Ge3Sn4Si in I-42m; DFT-PBEsol; energy of mixing from Ge3Si5 and Ge3Sn5 in the I-42m structure: 30.03 meV/atom